* K2Sc2As2O (No. 139): DFT (r2SCAN) hole mass (in the ab plane) 1.2 m_e, hole mass (along c) 0.60 m_e